* AgSe3 in #123: r2SCAN calculated band gap 0.0 eV
* InFeO3 in #221: PET-OMat-S (machine-learned potential) G_Hill 45.51 GPa, aggregate Young's modulus Y (VRH) 122.7 GPa, C11 187.8 GPa, C12 108.0 GPa, C44 49.67 GPa, Poisson's ratio (Voigt–Reuss–Hill average) 0.348